DFT results

## Co (space group Fm-3m), stretched along [110], otherwise unconstrained
PBEsol results
total magnetization per 1-atom cell under 0% tensile strain: 1.61 μB
total magnetization per 1-atom cell under 1% tensile strain: 1.61 μB
total magnetization per 1-atom cell under 2.5% tensile strain: 1.62 μB
total magnetization per 1-atom cell under 5% tensile strain: 1.63 μB

## TiN (space group Fm-3m), ordered alloy with Mn substituting for 1 of 8 Ti atoms, neutral Ti7MnN8 cell of symmetry Fm-3m, in tension along [100], other stresses relaxed
r2SCAN results
total magnetization per 16-atom cell under 0% tensile strain: 3.67 μB
total magnetization per 16-atom cell under 1% tensile strain: 3.67 μB
total magnetization per 16-atom cell under 2.5% tensile strain: 3.66 μB
total magnetization per 16-atom cell under 5% tensile strain: 3.66 μB
total magnetization per 16-atom cell under 7.5% tensile strain: 3.67 μB
total magnetization per 16-atom cell under 10% tensile strain: 3.62 μB

## Ru (space group P6_3/mmc), ordered alloy with Co substituting for 1 of 16 Ru atoms, neutral Ru15Co supercell, space group P-6m2, uniaxial tension along [0001], all other stress components relaxed
r2SCAN results
total magnetization per 16-atom cell under 0% tensile strain: 0.70 μB
total magnetization per 16-atom cell under 1% tensile strain: 0.71 μB
total magnetization per 16-atom cell under 2.5% tensile strain: 0.73 μB
total magnetization per 16-atom cell under 5% tensile strain: 0.81 μB
total magnetization per 16-atom cell under 7.5% tensile strain: 0.94 μB
total magnetization per 16-atom cell under 8.8% tensile strain: 0.79 μB

## Ni (space group Fm-3m), sheared along [001] on (110), cell otherwise free to relax
PBEsol results
remark: past the first instability in PBEsol
total magnetic moment per 1-atom cell at 17.5% shear strain: 0.61 μB
total magnetic moment per 1-atom cell at 21% shear strain: 0.61 μB
total magnetic moment per 1-atom cell at 24.5% shear strain: 0.61 μB
total magnetic moment per 1-atom cell at 28% shear strain: 0.61 μB
total magnetic moment per 1-atom cell at 30% shear strain: 0.61 μB
total magnetic moment per 1-atom cell at 31.5% shear strain: 0.61 μB